MACE-MPA-0 (machine-learned potential) gives MoNi3 [R-3m] (on the lattice of MoPd3) a stiffness matrix element C44 of 21.32 GPa, a Hill-averaged Poisson ratio of 0.184, a longitudinal wave velocity of the polycrystalline aggregate of 2.683 km/s, an aggregate shear-wave velocity VS of 1.670 km/s and an elastic-constant Debye temperature TD of 220.5 K.
PBEsol gives trigonal Hg6TeS5 [P31m, No. 157] a stiffness matrix element C44 of 12.44 GPa, a Hill-averaged Poisson ratio of 0.378, a longitudinal wave velocity of the polycrystalline aggregate of 3.133 km/s, an aggregate shear-wave velocity VS of 1.389 km/s and an elastic-constant Debye temperature TD of 155.8 K.
PBEsol predicts that rhombohedral niobium cobalt silicide NbCoSi [R-3m, No. 166] has a stiffness matrix element C44 of 82.60 GPa, a Hill-averaged Poisson ratio of 0.321, a longitudinal wave velocity of the polycrystalline aggregate of 6.567 km/s, an aggregate shear-wave velocity VS of 3.372 km/s and an elastic-constant Debye temperature TD of 456.9 K.
PET-OMAD-S (machine-learned potential) gives rhombohedral lithium calcium silver phosphide Li2CaAg2P2 [R-3m, No. 166] a stiffness matrix element C44 of 21.55 GPa, a Hill-averaged Poisson ratio of 0.280, a longitudinal wave velocity of the polycrystalline aggregate of 4.653 km/s, an aggregate shear-wave velocity VS of 2.571 km/s and an elastic-constant Debye temperature TD of 332.7 K.
MACE-MPA-0 (machine-learned potential) gives tetragonal Nb2MoRu intermetallic [P4/mmm, No. 123] a stiffness matrix element C44 of 70.17 GPa, a Hill-averaged Poisson ratio of 0.337, a longitudinal wave velocity of the polycrystalline aggregate of 6.288 km/s, an aggregate shear-wave velocity VS of 3.120 km/s and an elastic-constant Debye temperature TD of 409.6 K.
SevenNet-l3i5 (machine-learned potential) predicts that rhombohedral potassium indium selenide KInSe2 [R-3m, No. 166] (at the lattice parameters of AgInSe2) has a stiffness matrix element C44 of 41.94 GPa, a Hill-averaged Poisson ratio of 0.381, a longitudinal wave velocity of the polycrystalline aggregate of 4.669 km/s, an aggregate shear-wave velocity VS of 2.051 km/s and an elastic-constant Debye temperature TD of 241.8 K.
MACE-MPA-0+D3(BJ) (machine-learned potential) gives trigonal strontium zinc oxide SrZn7O8 [P3m1, No. 156] a stiffness matrix element C44 of 25.72 GPa, a Hill-averaged Poisson ratio of 0.395, a longitudinal wave velocity of the polycrystalline aggregate of 5.399 km/s, an aggregate shear-wave velocity VS of 2.251 km/s and an elastic-constant Debye temperature TD of 321.6 K.
SevenNet-l3i5 (machine-learned potential) predicts that Au2NiSn [P4/mmm] has a stiffness matrix element C44 of 13.44 GPa, a Hill-averaged Poisson ratio of 0.451, a longitudinal wave velocity of the polycrystalline aggregate of 3.239 km/s, an aggregate shear-wave velocity VS of 0.968 km/s and an elastic-constant Debye temperature TD of 126.6 K.
r2SCAN gives cubic ZrNbMnFe intermetallic [F-43m, No. 216] a stiffness matrix element C44 of 61.60 GPa, a Hill-averaged Poisson ratio of 0.307, a longitudinal wave velocity of the polycrystalline aggregate of 6.162 km/s, an aggregate shear-wave velocity VS of 3.250 km/s and an elastic-constant Debye temperature TD of 439.6 K.
MACE-MPA-0 (machine-learned potential) gives tetragonal Pd5AuIn4 intermetallic [P4/mmm, No. 123] a stiffness matrix element C44 of 45.71 GPa and a Hill-averaged Poisson ratio of 0.418.
MACE-MPA-0 (machine-learned potential) gives LuCu2As2 [P-3m1] a stiffness matrix element C44 of 22.16 GPa, a Hill-averaged Poisson ratio of 0.345, a longitudinal wave velocity of the polycrystalline aggregate of 4.184 km/s, an aggregate shear-wave velocity VS of 2.036 km/s and an elastic-constant Debye temperature TD of 258.8 K.
PET-OMat-S (machine-learned potential) gives trigonal TiTa6Nb2 intermetallic [P-3m1, No. 164] a stiffness matrix element C44 of 30.70 GPa, a Hill-averaged Poisson ratio of 0.421, a longitudinal wave velocity of the polycrystalline aggregate of 3.929 km/s, an aggregate shear-wave velocity VS of 1.452 km/s and an elastic-constant Debye temperature TD of 186.8 K.